Calculated properties

YCu<sub>3</sub>B<sub>2</sub> (space group P6/mmm) was studied in PBEsol, where its mean atomic volume equals 12 Å³ per atom.